Simulation summary

SiO₂(101) (α-cristobalite, 4.9 single silanols/nm²), reaction O-Si(SiCl3)Cl2* + H2O2 → O-Si(SiCl3)Cl(OOH)* + HCl (co-reactant's ligand exchange; following O-H* + Si2Cl6 → O-Si(SiCl3)Cl2* + HCl; the grafted Si is bonded to one O of the surface; SiCl3 = trichlorosilyl), 1.63 nm² cell; HSE06-D3(BJ)//r²SCAN+rVV10 with a ωB97M-V cluster correction (remark: r2SCAN+rVV10 missed its lab check on barriers); activation energy E_a measured from the adsorbed state 0.91 eV; E_TS relative to the separated reactants 0.30 eV; reverse activation energy relative to the adsorbed products 0.68 eV; overall activation energy (maximum energy increase from any state to any later state, including desorption) 0.91 eV